Simulation summary

C<sub>12</sub>H<sub>8</sub>CoN<sub>2</sub>O<sub>6</sub> [C2/c] / r2SCAN+rVV10 / net spin moment 0.00 μB per atom
Zr<sub>3</sub>Al<sub>2</sub> [P4<sub>2</sub>/mnm] / DFT-r2SCAN / net spin moment 0.00 μB per atom
Ti11Au4Zn9 [Cmmm] / DFT-r2SCAN / net spin moment 0.07 μB per atom
CrPd<sub>6</sub>Pt [P4/mmm] / DFT-r2SCAN / net spin moment 0.00 μB per atom
MnPd4Cu2Te [R-3m] / DFT-r2SCAN / net spin moment 0.00 μB per atom
Co<sub>4</sub>Zn<sub>3</sub> [I4/mmm] / DFT-r2SCAN / net spin moment 0.95 μB per atom
Ti8FeAg3 [P4/mmm] / DFT-r2SCAN / net spin moment 0.00 μB per atom
Ba<sub>12</sub>Cu<sub>6</sub>Al [Im-3] / DFT-r2SCAN / net spin moment 0.07 μB per atom
FrNaHgF<sub>6</sub> [P312] / DFT-r2SCAN / net spin moment 0.00 μB per atom
Zr<sub>2</sub>RuZn<sub>3</sub> [R-3m] / DFT-r2SCAN / net spin moment 0.19 μB per atom
Ba<sub>2</sub>RuO<sub>3</sub> [Immm] / DFT-r2SCAN / net spin moment 0.00 μB per atom
Tl<sub>2</sub>MnTeO<sub>6</sub> [P-31c] / r2SCAN+U+rVV10 / net spin moment 0.00 μB per atom